NbO6Pb2Zr [No. 123], -1.5% uniaxial deformation along [001] by MACE-MPA-0 (machine-learned potential) → energy relative to the unstrained structure 2.269 meV atom⁻¹, axial stress under uniaxial loading (tensile positive) -3.456 GPa
Bi2SeTe2 [No. 166], -4.5% biaxial strain parallel to (0001), zero out-of-plane strain by PBE+D3(BJ) → energy relative to the unstrained structure 44.61 meV atom⁻¹, mean biaxial stress (tension positive) -5.517 GPa
In2Al2N3P [Pmm2], +1.5% biaxial strain in the (001) plane by PET-OMAD-S (machine-learned potential) → energy relative to the unstrained structure 2.890 meV atom⁻¹, mean biaxial stress (tension positive) 2.007 GPa
GeNi3Si2 [No. 11], biaxial ε_∥ = +2%, (001) plane by PET-OMat-S (machine-learned potential) → energy relative to the unstrained structure 7.058 meV atom⁻¹, mean biaxial stress (tension positive) 4.403 GPa
IrPd3Si4 [Pm], +3% uniaxial strain along [001] by MACE-MPA-0 (machine-learned potential) → energy relative to the unstrained structure 5.147 meV atom⁻¹, axial stress under uniaxial loading (tensile positive) 3.744 GPa
MoO9W2 [No. 65], [010]–[100] shear strain: +2.25% by PBEsol → energy relative to the unstrained structure 3.404 meV atom⁻¹, shear stress σ_s 3.210 GPa
zircon-type thorium germanate, -3% uniaxial deformation along [100] by r2SCAN+rVV10 → energy relative to the unstrained structure 11.23 meV atom⁻¹, axial stress under uniaxial loading (tensile positive) -8.555 GPa
WTiO4 [P-421m], +3% biaxial strain in the (001) plane by PBEsol → energy relative to the unstrained structure 22.73 meV atom⁻¹, mean biaxial stress (tension positive) 11.38 GPa
cubic CsPbBr3 [Pm-3m], +0.75% biaxial strain in the (001) plane by PET-MAD-S 1.6 (machine-learned potential) → energy relative to the unstrained structure 0.711 meV atom⁻¹, mean biaxial stress (tension positive) 0.364 GPa
BaO6PbZr2 [No. 25], biaxial ε_∥ = +1%, (001) plane by PW91 → energy relative to the unstrained structure 2.411 meV atom⁻¹, mean biaxial stress (tension positive) 2.615 GPa
beta-Ga2Se3 [Cc], -1.5% biaxial strain in the (100) plane, other dimensions held by PET-MAD-S 1.6 (machine-learned potential) → energy relative to the unstrained structure 3.310 meV atom⁻¹, mean biaxial stress (tension positive) -1.463 GPa
karrooite (MgTi2O5) [Cmcm], -2% biaxial strain in the (001) plane by PBE → energy relative to the unstrained structure 10.80 meV atom⁻¹, mean biaxial stress (tension positive) -7.477 GPa
Zn4InGaO7 [P63/mmc], -1.2% biaxial strain in the (0001) plane by MACE-MPA-0 (machine-learned potential) → energy relative to the unstrained structure 2.703 meV atom⁻¹, mean biaxial stress (tension positive) -2.991 GPa
bridgmanite (magnesium metasilicate) [No. 62], +1.5% axial strain along [100] at fixed cross-section by rigid-ion Morse (force field) → energy relative to the unstrained structure 2.705 meV atom⁻¹, axial stress under uniaxial loading (tensile positive) 6.531 GPa
AlAsS2Se2 [No. 81], -1% uniaxial deformation along [110] by PET-OMat-S+D3(BJ) (machine-learned potential) → energy relative to the unstrained structure 0.074 meV atom⁻¹, axial stress under uniaxial loading (tensile positive) -0.084 GPa
cadmium chloride (CdCl2) [No. 166], biaxial ε_∥ = +4.5%, (0001) plane by LDA → energy relative to the unstrained structure 19.70 meV atom⁻¹, mean biaxial stress (tension positive) 2.943 GPa
AgCu [P3m1], -0.75% biaxial strain in the (11-20) plane by PET-OMAD-S (machine-learned potential) → energy relative to the unstrained structure 0.845 meV atom⁻¹, mean biaxial stress (tension positive) -1.246 GPa
HgSSeZn [No. 25], biaxial ε_∥ = -1.5%, (001) plane by revPBE → energy relative to the unstrained structure 2.177 meV atom⁻¹, mean biaxial stress (tension positive) -0.871 GPa
AsGaIn3Sb3 [No. 25], [100]–[010] shear strain: +1.8% by PBE → energy relative to the unstrained structure 0.463 meV atom⁻¹, shear stress σ_s 0.253 GPa
C3Hf3N4Nb4 [No. 8], -1% uniaxial deformation along [010] by SevenNet-l3i5 (machine-learned potential) → energy relative to the unstrained structure 1.103 meV atom⁻¹, axial stress under uniaxial loading (tensile positive) -3.038 GPa
ZrW2 [Fd-3m], -3.6% biaxial strain in the (001) plane, other dimensions held by EAM (force field) → energy relative to the unstrained structure 82.76 meV atom⁻¹, mean biaxial stress (tension positive) -21.51 GPa
Ba2O9SrTi3 [No. 25], -2.4% uniaxial deformation along [001] by rigid-ion Morse (force field) (remark: doubtful) → energy relative to the unstrained structure 3.459 meV atom⁻¹, axial stress under uniaxial loading (tensile positive) -3.757 GPa
AlAs2Ga5P4 [No. 8], -4.5% biaxial strain parallel to (100), zero out-of-plane strain by PBEsol → energy relative to the unstrained structure 54.79 meV atom⁻¹, mean biaxial stress (tension positive) -10.09 GPa
Ni7PdSi8 [No. 6], +1% biaxial strain parallel to (010), zero out-of-plane strain by MACE-MPA-0 (machine-learned potential) → energy relative to the unstrained structure 2.763 meV atom⁻¹, mean biaxial stress (tension positive) 3.458 GPa
PbSi2Ge3 [Cm], +2.25% biaxial strain in the (100) plane, other dimensions held by MACE-MPA-0 (machine-learned potential) → energy relative to the unstrained structure 8.482 meV atom⁻¹, mean biaxial stress (tension positive) 2.269 GPa
petedunnite (CaO6Si2Zn), [100]–[010] shear strain: +0.75% by rigid-ion Morse (force field) → energy relative to the unstrained structure 0.096 meV atom⁻¹, shear stress σ_s 0.369 GPa
Hg2SeTe [P3m1], +1.2% uniaxial strain along [11-20] by PET-OMAD-S (machine-learned potential) → energy relative to the unstrained structure 0.469 meV atom⁻¹, axial stress under uniaxial loading (tensile positive) 0.386 GPa
NiPtSi2 [No. 6], [100]–[010] shear strain: +3% by PET-OMAD-S (machine-learned potential) → energy relative to the unstrained structure 3.336 meV atom⁻¹, shear stress σ_s 2.637 GPa
zinc blende gallium antimonide, biaxial ε_∥ = +1.5%, (001) plane by PW91 → energy relative to the unstrained structure 2.790 meV atom⁻¹, mean biaxial stress (tension positive) 1.095 GPa
GeN2OTi [No. 9], [001]–[100] shear strain: +0.75% by CHGNet 0.3.0+D3(BJ) (machine-learned potential) → energy relative to the unstrained structure 0.046 meV atom⁻¹, shear stress σ_s 0.134 GPa
BiSbSe3, freestanding sheet, uniaxial Δa/a_0 = -1%, with a the shortest lattice vector by PBE → energy relative to the unstrained structure 0.613 meV atom⁻¹, uniaxial stress (tension positive) -0.647 N/m
α-gallium nitride, -1% uniaxial deformation along [1-100] by PBEsol → energy relative to the unstrained structure 1.060 meV atom⁻¹, axial stress under uniaxial loading (tensile positive) -2.897 GPa